DFT results

DFT-r2SCAN gives the polar Pca2₁ phase of Hf₀.₅Zr₀.₅O₂ with 12.5 cat.% In and 12.5 cat.% Ta (σ = 0, single SQS configuration, Hf₁₂Zr₁₂In₄Ta₄O₆₄) a ⟨ε^S⟩, static relative permittivity of 24.4, a static dielectric tensor component ε_11 at fixed strain, with 1 along the long axis a of 20.9, a static relative permittivity ε_r along the b axis at constant strain of 26.7 and a static k value along the polar c axis at fixed strain of 25.6.

DFT (LDA) gives Ruddlesden-Popper Sr₃Ti₂O₇ with Sr-site Ba substitution (x = 2/2 per formula unit) (lowest arrangement found, stress-free, space group I4/mmm, the ideal Ruddlesden-Popper cell's axes a ≤ b, single domain at 0 K and fixed strain) (remark: the same calculation in r2SCAN+rVV10 missed its lab check; functionals disagree over twofold along one direction) an isotropic average of the static dielectric tensor of 107, a total (electronic + ionic) dielectric constant along a of 146, a total (electronic + ionic) dielectric constant along b of 146 and a c-axis static κ of 28.5.

DFT (LDA) predicts that La-substituted polar orthorhombic HfO₂ with La on 6.25% of cation sites and 1.56% of the O sites vacant to compensate it ((001) thin film under -1% biaxial strain, one quasirandom Hf₃₀La₂O₆₃ supercell) (remark: not checked against measurements) has a ⟨ε^S⟩, static relative permittivity of 21.4, a static dielectric constant normal to the film at fixed strain of 22.4, a tr(ε_∞)/3 of 5.15, a static dielectric tensor component ε_11 at fixed strain, with 1 along the long axis a of 19.2, a static relative permittivity ε_r along the b axis at constant strain of 22.7 and a static k value along the polar c axis at fixed strain of 22.4.

DFT-PBEsol gives polar orthorhombic (Pca21) ZrO2 with Sr on 9.38% of the cation sites and compensating vacancies on 4.69% of the O sites (stress-free, one quasi-random Zr29Sr3O61 cell) a ⟨ε^S⟩, static relative permittivity of 29.1, a static dielectric tensor component ε_11 at fixed strain, with 1 along the long axis a of 24.2, a static relative permittivity ε_r along the b axis at constant strain of 28.5 and a static k value along the polar c axis at fixed strain of 34.4.

DFT-PBEsol predicts that vacancy-compensated Sr-doped Hf₀.₅Zr₀.₅O₂ (monoclinic, P21/c) with 3.12% Sr on cation sites and 1.56% vacancies on O sites (Zr₁₆Hf₁₅SrO₆₃ SQS supercell, one configuration, matched to the polar phase's (001) plane at +3% biaxial strain, own lowest-energy orientation) (remark: not checked against measurements) has a ⟨ε^S⟩, static relative permittivity of 20.0, a clamped static ε_⊥ with the long axis and the twofold axis in-plane of 21.9, a tr(ε_∞)/3 of 5.05, a smallest principal component of the clamped static dielectric tensor of 17.1, an intermediate principal static dielectric constant at constant strain of 21.0 and a largest eigenvalue of the static dielectric tensor at fixed strain of 21.9.

DFT (LDA) predicts that monoclinic (P21/c) HfO2 with Al on 18.8% of the cation sites and compensating vacancies on 4.69% of the O sites (stress-free, one quasi-random Hf26Al6O61 cell) has a ⟨ε^S⟩, static relative permittivity of 16.3, a smallest principal component of the clamped static dielectric tensor of 14.5, an intermediate principal static dielectric constant at constant strain of 16.7 and a largest eigenvalue of the static dielectric tensor at fixed strain of 17.8.

DFT-r2SCAN gives vacancy-compensated Al-doped HfO₂ (monoclinic, P21/c) with 12.5% Al on cation sites and 3.12% vacancies on O sites (Hf₂₈Al₄O₆₂ SQS supercell, one configuration, matched to the polar phase's (001) plane at 0% biaxial strain, own lowest-energy orientation) (remark: not checked against measurements) a ⟨ε^S⟩, static relative permittivity of 18.2, an ε_⊥ at constant strain (long axis ∥ film normal, twofold axis in the film plane) of 14.9, a tr(ε_∞)/3 of 4.41, a smallest principal component of the clamped static dielectric tensor of 14.8, an intermediate principal static dielectric constant at constant strain of 18.6 and a largest eigenvalue of the static dielectric tensor at fixed strain of 21.2.

DFT-PBEsol predicts that vacancy-compensated Be-doped Hf₀.₅Zr₀.₅O₂ (monoclinic, P21/c) with 3.12% Be on cation sites and 1.56% vacancies on O sites (Zr₁₆Hf₁₅BeO₆₃ SQS supercell, one configuration, matched to the polar phase's (001) plane at +2% biaxial strain, own lowest-energy orientation) (remark: not checked against measurements) has a ⟨ε^S⟩, static relative permittivity of 18.9, a clamped static ε_⊥ with the long axis and the twofold axis in-plane of 21.3, a tr(ε_∞)/3 of 5.03, a smallest principal component of the clamped static dielectric tensor of 16.0, an intermediate principal static dielectric constant at constant strain of 19.5 and a largest eigenvalue of the static dielectric tensor at fixed strain of 21.3.

DFT (LDA) predicts that monoclinic ZrO₂, space group P21/c, anion-doped with nitrogen (6.25% of anion sites) and containing 3.12% compensating oxygen vacancies (Zr₃₂O₅₈N₄ supercell, cell shape and volume relaxed to zero stress) has a ⟨ε^S⟩, static relative permittivity of 19.4, a smallest principal component of the clamped static dielectric tensor of 17.0, an intermediate principal static dielectric constant at constant strain of 20.0 and a largest eigenvalue of the static dielectric tensor at fixed strain of 21.1.

r2SCAN+rVV10 predicts that P21/c ZrO₂ with 6.25% of the cations replaced by La and 6.25% by V (σ = 0, single SQS configuration, Zr₂₈La₂V₂O₆₄) has a ⟨ε^S⟩, static relative permittivity of 22.4, a smallest principal component of the clamped static dielectric tensor of 17.3, an intermediate principal static dielectric constant at constant strain of 23.4 and a largest eigenvalue of the static dielectric tensor at fixed strain of 26.5.

DFT-HSE06 predicts that molybdenum-doped tetragonal ZrO₂ (P42/nmc), 6.25% of cation sites occupied by Mo, with compensating vacancies on 3.12% of cation sites (σ = 0, single SQS configuration, Zr₂₉Mo₂O₆₄) (remark: the same calculation in r2SCAN+rVV10 missed its lab check; the tetragonal cell is distorted, and is tetragonal only on average) has a ⟨ε^S⟩, static relative permittivity of 37.9, a smallest principal component of the clamped static dielectric tensor of 21.8, an intermediate principal static dielectric constant at constant strain of 43.5 and a largest eigenvalue of the static dielectric tensor at fixed strain of 48.3.

DFT-PBEsol gives anatase TiO₂:Bi,F (1 Bi replacing Ti, 1 F replacing O, 8-formula-unit cell) (lowest-energy arrangement identified, zero stress, space group P1, ideal anatase setting with a ≤ b, monodomain, clamped (constant-strain) response at 0 K) (remark: the same calculation in r2SCAN+rVV10 missed its lab check; functionals give different space groups; the cell is polar, so this may be a frozen ferroelectric's response) an isotropic average of the static dielectric tensor of 64.3, a total (electronic + ionic) dielectric constant along a of 43.8, a total (electronic + ionic) dielectric constant along b of 119 and a c-axis static κ of 30.6.

DFT-PBEsol predicts that vanadium-doped tetragonal Hf₀.₅Zr₀.₅O₂ (P42/nmc), 12.5% of cation sites occupied by V, with compensating vacancies on 3.12% of cation sites (σ = 0, single SQS configuration, Zr₁₄Hf₁₃V₄O₆₄) (remark: the same calculation in r2SCAN+rVV10 missed its lab check; the tetragonal cell is distorted, and is tetragonal only on average) has a ⟨ε^S⟩, static relative permittivity of 31.1, a smallest principal component of the clamped static dielectric tensor of 22.4, an intermediate principal static dielectric constant at constant strain of 32.2 and a largest eigenvalue of the static dielectric tensor at fixed strain of 38.6.

DFT (LDA) gives Hf₀.₇₅Zr₀.₂₅O₂ (Pca2₁) (σ = 0, single SQS configuration, Hf₂₄Zr₈O₆₄) a ⟨ε^S⟩, static relative permittivity of 21.9, a static dielectric tensor component ε_11 at fixed strain, with 1 along the long axis a of 19.5, a static relative permittivity ε_r along the b axis at constant strain of 24.3 and a static k value along the polar c axis at fixed strain of 21.9.

DFT (LDA) predicts that In-substituted polar orthorhombic HfO₂ with In on 6.25% of cation sites and 1.56% of the O sites vacant to compensate it ((111) thin film under 0% biaxial strain, one quasirandom Hf₃₀In₂O₆₃ supercell) (remark: not checked against measurements) has a ⟨ε^S⟩, static relative permittivity of 20.8, a static dielectric constant normal to the film at fixed strain of 20.7, a tr(ε_∞)/3 of 5.12, a static dielectric tensor component ε_11 at fixed strain, with 1 along the long axis a of 18.7, a static relative permittivity ε_r along the b axis at constant strain of 22.6 and a static k value along the polar c axis at fixed strain of 21.3.

r2SCAN+rVV10 gives vacancy-compensated Ba-doped ZrO₂ (monoclinic, P21/c) with 3.12% Ba on cation sites and 1.56% vacancies on O sites (Zr₃₁BaO₆₃ SQS supercell, one configuration, matched to the polar phase's (001) plane at 0% biaxial strain, own lowest-energy orientation) (remark: not checked against measurements) a ⟨ε^S⟩, static relative permittivity of 20.2, an ε_⊥ at constant strain (long axis ∥ film normal, twofold axis in the film plane) of 17.0, a tr(ε_∞)/3 of 4.90, a smallest principal component of the clamped static dielectric tensor of 16.6, an intermediate principal static dielectric constant at constant strain of 21.8 and a largest eigenvalue of the static dielectric tensor at fixed strain of 22.0.

DFT-HSE06 predicts that polar orthorhombic (Pca21) HfO2 with Sn on 3.12% of the cation sites (stress-free, one quasi-random Hf31SnO64 cell) has a ⟨ε^S⟩, static relative permittivity of 20.9, a static dielectric tensor component ε_11 at fixed strain, with 1 along the long axis a of 18.3, a static relative permittivity ε_r along the b axis at constant strain of 22.6 and a static k value along the polar c axis at fixed strain of 21.9.

DFT-PBEsol gives rutile TiO2 with 1 Al for Ti and 1 Sb for Ti in 16 formula units (lowest arrangement found, stress-free, space group Fmm2, the ideal rutile cell's axes a ≤ b, single domain at 0 K and fixed strain) (remark: the same calculation in r2SCAN+rVV10 missed its lab check; a very soft mode makes the permittivity uncertain along one axis; functionals disagree over twofold along one direction; the cell is polar, so this may be a frozen ferroelectric's response; undoped rutile TiO2 comes out much too soft) an isotropic average of the static dielectric tensor of 442, a total (electronic + ionic) dielectric constant along a of 328, a total (electronic + ionic) dielectric constant along b of 328 and a c-axis static κ of 670.

DFT-r2SCAN predicts that monoclinic (P21/c) HfO2 with Ca on 6.25% of the cation sites and compensating vacancies on 3.12% of the O sites (clamped to the polar phase's (111) plane at +2% biaxial strain, in its own lowest orientation, one quasi-random Hf30Ca2O62 cell) (remark: not checked against measurements) has a ⟨ε^S⟩, static relative permittivity of 18.1, a static ε_zz at fixed strain, z along the film normal, the long axis at about 55° and the twofold axis at about 55° to z, and z within the obtuse angle of 18.5, a tr(ε_∞)/3 of 4.54, a smallest principal component of the clamped static dielectric tensor of 15.2, an intermediate principal static dielectric constant at constant strain of 18.8 and a largest eigenvalue of the static dielectric tensor at fixed strain of 20.3.

DFT-PBEsol gives vacancy-compensated Ba-doped HfO₂ (monoclinic, P21/c) with 3.12% Ba on cation sites and 1.56% vacancies on O sites (Hf₃₁BaO₆₃ SQS supercell, one configuration, matched to the polar phase's (001) plane at -2% biaxial strain, own lowest-energy orientation) (remark: not checked against measurements) a ⟨ε^S⟩, static relative permittivity of 17.7, an ε_⊥ at constant strain (long axis ∥ film normal, twofold axis in the film plane) of 15.5, a tr(ε_∞)/3 of 4.99, a smallest principal component of the clamped static dielectric tensor of 15.0, an intermediate principal static dielectric constant at constant strain of 18.8 and a largest eigenvalue of the static dielectric tensor at fixed strain of 19.3.

DFT-r2SCAN predicts that ZrO₂ in the tetragonal P42/nmc phase with 6.25% germanium substitution on the cation sublattice (Zr₃₀Ge₂O₆₄ SQS supercell, one configuration, matched to the polar phase's (001) plane at -3% biaxial strain, own lowest-energy orientation) (remark: the same calculation in r2SCAN+rVV10 missed its lab check; the tetragonal cell is distorted, and is tetragonal only on average) has a ⟨ε^S⟩, static relative permittivity of 30.3, an out-of-plane static permittivity at constant strain, with the four-fold axis perpendicular to the film of 18.9, a smallest principal component of the clamped static dielectric tensor of 18.8, an intermediate principal static dielectric constant at constant strain of 34.0 and a largest eigenvalue of the static dielectric tensor at fixed strain of 38.1.

DFT (LDA) predicts that a perovskite cell of 4 SrTiO₃ units with 1 of its strontium atoms replaced by magnesium (stress-free, space group Pm, pseudocubic axes a ≤ b ≤ c, single domain at 0 K and fixed strain) (remark: the same calculation in r2SCAN+rVV10 missed its lab check; the cell is polar, so this may be a frozen ferroelectric's response; omits the quantum motion that keeps real SrTiO3 non-polar) has an isotropic average of the static dielectric tensor of 60.5, a total (electronic + ionic) dielectric constant along a of 58.4, a total (electronic + ionic) dielectric constant along b of 95.1 and a c-axis static κ of 28.0.

DFT-PBEsol predicts that niobium-doped tetragonal Hf₀.₅Zr₀.₅O₂ (P42/nmc), 12.5% of cation sites occupied by Nb, with compensating vacancies on 3.12% of cation sites (σ = 0, single SQS configuration, Zr₁₄Hf₁₃Nb₄O₆₄) (remark: the same calculation in r2SCAN+rVV10 missed its lab check; the tetragonal cell is distorted, and is tetragonal only on average; linear only in small fields) has a ⟨ε^S⟩, static relative permittivity of 47.1, a smallest principal component of the clamped static dielectric tensor of 22.4, an intermediate principal static dielectric constant at constant strain of 56.7 and a largest eigenvalue of the static dielectric tensor at fixed strain of 62.2.

DFT (LDA) gives the anatase polymorph of TiO₂ doped substitutionally with 1 Sr (for Ti) and interstitially with 2 H per 8 formula units (lowest-energy arrangement identified, zero stress, space group P2, ideal anatase setting with a ≤ b, monodomain, clamped (constant-strain) response at 0 K) (remark: the same calculation in r2SCAN+rVV10 missed its lab check) an isotropic average of the static dielectric tensor of 30.1, a total (electronic + ionic) dielectric constant along a of 33.9, a total (electronic + ionic) dielectric constant along b of 33.9 and a c-axis static κ of 22.4.

DFT-PBEsol gives polar orthorhombic (Pca21) Hf0.5Zr0.5O2 with Ge on 6.25% of the cation sites ((111) film at +2% biaxial strain, one quasi-random Hf15Zr15Ge2O64 cell) (remark: not checked against measurements) a ⟨ε^S⟩, static relative permittivity of 29.1, a static dielectric constant normal to the film at fixed strain of 28.8, a tr(ε_∞)/3 of 5.26, a static dielectric tensor component ε_11 at fixed strain, with 1 along the long axis a of 21.2, a static relative permittivity ε_r along the b axis at constant strain of 32.2 and a static k value along the polar c axis at fixed strain of 33.9.

DFT-r2SCAN predicts that vacancy-compensated Sc-doped ZrO₂ (monoclinic, P21/c) with 18.8% Sc on cation sites and 4.69% vacancies on O sites (σ = 0, single SQS configuration, Zr₂₆Sc₆O₆₁) has a ⟨ε^S⟩, static relative permittivity of 18.8, a smallest principal component of the clamped static dielectric tensor of 16.3, an intermediate principal static dielectric constant at constant strain of 19.3 and a largest eigenvalue of the static dielectric tensor at fixed strain of 20.9.

DFT (LDA) predicts that P21/c Hf₀.₅Zr₀.₅O₂ with 6.25% of the cations replaced by La and 6.25% by Ta (Hf₁₄Zr₁₄La₂Ta₂O₆₄ SQS supercell, one configuration, matched to the polar phase's (001) plane at 0% biaxial strain, own lowest-energy orientation) (remark: not checked against measurements) has a ⟨ε^S⟩, static relative permittivity of 19.7, an ε_⊥ at constant strain (long axis ∥ film normal, twofold axis in the film plane) of 16.2, a tr(ε_∞)/3 of 5.22, a smallest principal component of the clamped static dielectric tensor of 15.9, an intermediate principal static dielectric constant at constant strain of 20.9 and a largest eigenvalue of the static dielectric tensor at fixed strain of 22.2.

DFT (LDA) gives perovskite-type BaTiO₃ co-doped on the Ti sublattice with 1 Sc and 1 Ta per 8 formula units (lowest-energy ordering found, stress-free Cm structure, pseudocubic setting with a ≤ b ≤ c, clamped single-domain response at 0 K) (remark: the same calculation in r2SCAN+rVV10 missed its lab check; the cell is polar, so this may be a frozen ferroelectric's response) an isotropic average of the static dielectric tensor of 67.9, a total (electronic + ionic) dielectric constant along a of 82.9, a total (electronic + ionic) dielectric constant along b of 82.9 and a c-axis static κ of 38.0.

DFT-PBEsol predicts that polar o-Hf₀.₅Zr₀.₅O₂ with 3.12% of the cations replaced by Ge (σ = 0, single SQS configuration, Zr₁₆Hf₁₅GeO₆₄) has a ⟨ε^S⟩, static relative permittivity of 24.5, a static dielectric tensor component ε_11 at fixed strain, with 1 along the long axis a of 21.0, a static relative permittivity ε_r along the b axis at constant strain of 27.0 and a static k value along the polar c axis at fixed strain of 25.5.

DFT-r2SCAN predicts that tetragonal Hf₀.₅Zr₀.₅O₂ (P42/nmc) whose cation sites are 3.12% Y and 3.12% Sc and whose O sites are 1.56% vacant for charge compensation (σ = 0, single SQS configuration, Hf₁₅Zr₁₅YScO₆₃) (remark: the same calculation in r2SCAN+rVV10 missed its lab check; the tetragonal cell is distorted, and is tetragonal only on average) has a ⟨ε^S⟩, static relative permittivity of 36.3, a smallest principal component of the clamped static dielectric tensor of 19.8, an intermediate principal static dielectric constant at constant strain of 38.5 and a largest eigenvalue of the static dielectric tensor at fixed strain of 50.6.

r2SCAN+rVV10 with PBEsol's Born charges and ε∞ gives RP-phase Sr₃Zr₂O₇ ((001) film at -2% biaxial strain, space group Cmc21, the ideal Ruddlesden-Popper cell's axes a ≤ b, single domain at 0 K and fixed strain) (remark: not checked against measurements) an isotropic average of the static dielectric tensor of 26.7, a static dielectric constant ε_s normal to the film plane of 19.1, a total (electronic + ionic) dielectric constant along a of 30.5, a total (electronic + ionic) dielectric constant along b of 30.5 and a c-axis static κ of 19.1.

r2SCAN+rVV10 predicts that Sr-substituted polar orthorhombic ZrO₂ with Sr on 3.12% of cation sites and 1.56% of the O sites vacant to compensate it ((111) thin film under +3% biaxial strain, one quasirandom Zr₃₁SrO₆₃ supercell) (remark: not checked against measurements) has a ⟨ε^S⟩, static relative permittivity of 33.4, a static dielectric constant normal to the film at fixed strain of 35.9, a tr(ε_∞)/3 of 4.97, a static dielectric tensor component ε_11 at fixed strain, with 1 along the long axis a of 23.7, a static relative permittivity ε_r along the b axis at constant strain of 33.1 and a static k value along the polar c axis at fixed strain of 43.4.